When LaAgSn (P63mc) is calculated with r2SCAN, the interband imaginary permittivity ε″ at 3 eV is 10 and the interband imaginary permittivity ε″ at 5 eV is 7.7.
We ran r2SCAN on Sr3In9Al2 (Immm) and found that its interband imaginary permittivity ε″ at 3 eV is 12 and its interband imaginary permittivity ε″ at 5 eV is 3.3.
We ran r2SCAN on orthorhombic GaIn5Pd6 (Cmmm) and found that its interband imaginary permittivity ε″ at 0.5 eV is 62, its interband imaginary permittivity ε″ at 0.75 eV is 38, its interband imaginary permittivity ε″ at 1 eV is 15, its interband imaginary permittivity ε″ at 1.25 eV is 8.1, its interband imaginary permittivity ε″ at 1.5 eV is 6.8 and its interband imaginary permittivity ε″ at 2 eV is 7.3.
When tetragonal ZnV (P4/mmm) is calculated with r2SCAN, the interband imaginary permittivity ε″ at 0.5 eV is 38, the interband imaginary permittivity ε″ at 0.75 eV is 22, the interband imaginary permittivity ε″ at 1 eV is 15, the interband imaginary permittivity ε″ at 1.25 eV is 13, the interband imaginary permittivity ε″ at 1.5 eV is 11 and the interband imaginary permittivity ε″ at 2 eV is 19.